Computed values

a missing O atom near the interface of SiO$_{2}$ on a relaxed Si$_{0.25}$Ge$_{0.75}$(001) substrate (0.1 Å into the Si0.25Ge0.75 from interface 1, total charge 0, reaction: Si-Si + HF → Si-F + H-Si) was studied in r2SCAN (remark: one path at one site in one model; an end point may not be fully relaxed; the path dips below its end; not checked against measurements), where its final-state energy, E$_{FS}$, with the bare neutral site and HF in the gas phase as the energy zero equals -0.18 eV. Within r2SCAN, a vacant O site near the boundary between HfO$_{2}$/SiO$_{2}$ and a Si$_{0.75}$Ge$_{0.25}$(001) layer constrained to the in-plane Si lattice constant (2.6 Å into the amorphous SiO2 from interface 1, the upper (001) face of Si0.75Ge0.25 against SiO2, total charge 0, reaction: among the atoms of Si-Si + HF, a step that breaks F-H and forms Hf-O, O-Hf, Si-H and Si-F) (remark: one path at one site in one model; not checked against measurements) is found to have a final-state energy, E$_{FS}$, with the bare neutral site and HF in the gas phase as the energy zero of -3.54 eV.